{"formula": "GaVCGe", "sg": "P3m1", "case": "at 1.5 GPa", "xc": "DFT-LDA", "density of states within about 0.2 eV of the Fermi level [states/eV per atom]": 0.627, "spin polarisation near the Fermi level [%]": -20.28}
{"formula": "YSi2NbO8", "sg": "#82", "xc": "SevenNet-0+D3(BJ) (machine-learned potential)", "bulk modulus [GPa]": 186}
{"formula": "CuAlBr4", "sg": "Cmmm", "xc": "PBE+D3(BJ)", "remark": "doubtful", "hole mass (harmonic mean over directions) [m_e]": 1.232}
{"formula": "PdRuGe2", "sg": "#31", "xc": "GGA-PBE", "volume [Å³ per atom]": 15.6}